Calculated properties

NaAuO2 [C2/m]
functional: DFT (PBE)
remark: doubtful; without LO-TO splitting
highest zone-center phonon frequency: 555 cm-1

ordered MgS0.5Te0.5 [P3m1]
functional: PET-OMat-S (machine-learned potential)
remark: without LO-TO splitting
highest zone-center phonon frequency: 333 cm-1

ordered AlP0.5As0.5 [Pm], uniaxially strained by -0.8% along [010]
functional: DFT (PBE)
remark: without LO-TO splitting
highest zone-center phonon frequency: 422 cm-1

LiRuN [P63mc], +2.4% biaxial strain in the (0001) plane, other dimensions held
functional: SevenNet-0 (machine-learned potential)
remark: without LO-TO splitting
highest zone-center phonon frequency: 397 cm-1

MoRu [P-6m2]
functional: vdW-DF-cx
remark: without LO-TO splitting
highest zone-center phonon frequency: 168 cm-1

LiBaBi [P-62m]
functional: SevenNet-0 (machine-learned potential)
remark: without LO-TO splitting
highest zone-center phonon frequency: 196 cm-1

omeiite (OsAs2) [Pnnm], under biaxial strain of +0.5% in the (010) plane
functional: DFT-LDA
remark: without LO-TO splitting
highest zone-center phonon frequency: 322 cm-1

HfAu2 [I4/mmm], at 8 GPa
functional: DFT (PBE)
remark: without LO-TO splitting
highest zone-center phonon frequency: 158 cm-1